DFT results

Task: estimate the DFT-r2SCAN result for YRuGe2 in Immm.
Answer: Drude plasma energy ħΩ_p 3.32 eV, rms Fermi velocity ⟨v_F²⟩^(1/2) 3.60 ×10⁵ m/s, product of resistivity and mean free path 18.4 ×10⁻¹⁶ Ω m², min. plasma freq. 2.11 eV, Drude plasma energy (maximum over directions) 4.42 eV and product of resistivity and electron mean free path along the most favourable axis 11.7 ×10⁻¹⁶ Ω m²